Simulation summary

Calculations on the lanthanum zinc antimonide La2ZnSb (#225) with r2SCAN+rVV10 yield an average volume per atom of 28.2 Å³ per atom.